r2SCAN gives PrWN3 (11-20) [R3c] a specific surface energy of 1.47 J/m^2.

r2SCAN gives the (211) surface plane of SnO(SO4) [Pnna] a specific surface energy of 0.75 J/m^2.

r2SCAN+rVV10 predicts that As4Se3S3 (40-1) [Cm] has a specific surface energy of 0.27 J/m^2.

r2SCAN predicts that SrCa3Lu8O16 (110) [P-4m2] has a specific surface energy of 1.20 J/m^2.